DFT results

rutile GeO₂ (P42/mnm) with Ti/(Ti+Ge) = 2.08% (7.5×10²⁰ cm⁻³), non-SOC calculation, ordered array of neutral impurities, host at its undoped r2SCAN lattice constants / TASK on r²SCAN geometries (remark: not checked against measurements) / band centre of the second-lowest Ti d impurity band in the conduction band above the VBM: 6.17 eV / second-lowest Ti d resonant band minimum in the conduction band relative to the VBM: 5.70 eV / E_top(second-lowest Ti d level, in CB) − E_VBM: 6.46 eV / fractional occupation of the second-lowest Ti d level in the CB: 0.0 % / fraction on the titanium atom of the second-lowest Ti d level in the conduction band: 42 %